DFT results

We ran PET-OMAD-S+D3(BJ) (machine-learned potential) on tetragonal XeF₄ (xenon tetrafluoride) (I4/m) (at 4 GPa) (remark: without LO-TO splitting) and found that its highest-frequency Γ mode without LO–TO splitting is 529 cm-1.